Simulation summary

m-HfO<sub>2</sub>, Co atom occupying a Hf lattice site (Co<sub>Hf</sub>), total magnetic moment 3 μB for q = +2 and 2 μB for q = +1, metastable configuration at q = +2 by DD-r2SCAN (remark: the same atoms are lower as another defect; the spin is unsure; the host also self-traps holes; such values missed their lab check) -> optical ionization energy (vertical) for hole detrapping from charge +2 1.98 eV
sapphire (Al<sub>2</sub>O<sub>3</sub>), Os atom occupying an Al lattice site (Os<sub>Al</sub>), total magnetic moment 1 μB for q = -2 and 0 μB for q = -3 by DD-r2SCAN (remark: one charge is never the lowest (negative U); a lower electronic state was found; such values missed their lab check) -> vertical photoionization energy for electron emission from charge state -3 4.74 eV, vertical photoluminescence energy for hole capture at charge -3 5.41 eV
β-Si<sub>3</sub>N<sub>4</sub> (#176), Ag interstitial (Ag<sub>i</sub>), total magnetic moment 0 μB for q = -1 and 1 μB for q = -2 by HISS (remark: one charge is never the lowest (negative U); such values missed their lab check) -> vertical photoionization energy for electron emission from charge state -2 2.15 eV, vertical photoluminescence energy for hole capture at charge -2 4.47 eV
monoclinic ZrO<sub>2</sub> (#14), Re atom occupying a Zr lattice site (Re<sub>Zr</sub>), total magnetic moment 1 μB for q = -4 and 0 μB for q = -5 by DFT (r2SCAN) (remark: one charge is never the lowest (negative U); such energies were too low in their lab check) -> vertical photoionization energy for electron emission from charge state -5 0.77 eV
beta-Ga<sub>2</sub>O<sub>3</sub>, N interstitial (N<sub>i</sub>), total magnetic moment 1 μB for q = +2 and 2 μB for q = +1, metastable configuration at q = +2 by HISS (remark: the host also self-traps holes; such values missed their lab check) -> optical ionization energy (vertical) for hole detrapping from charge +2 3.79 eV
low quartz (SiO<sub>2</sub>), Fe interstitial (Fe<sub>i</sub>), total magnetic moment 3 μB for q = +1 and 4 μB for q = 0, metastable configuration at q = 0 by DFT (r2SCAN) (remark: such energies were too low in their lab check) -> vertical photoionization energy for electron emission from charge state 0 3.61 eV, vertical photoluminescence energy for hole capture at charge 0 3.00 eV
4H-SiC, Fe interstitial (Fe<sub>i</sub>), total magnetic moment 1 μB for q = -1 and 0 μB for q = -2 by HISS (remark: such values missed their lab check) -> vertical photoionization energy for electron emission from charge state -2 0.55 eV, vertical photoluminescence energy for hole capture at charge -2 3.13 eV
hexagonal La<sub>2</sub>O<sub>3</sub> (#164), H interstitial (H<sub>i</sub>), total magnetic moment 1 μB for q = 0 and 0 μB for q = -1, metastable configuration at q = 0 by DFT (r2SCAN) (remark: one charge is never the lowest (negative U); the host also self-traps holes; such energies were too low in their lab check) -> optical ionization energy (vertical) for hole detrapping from charge 0 2.32 eV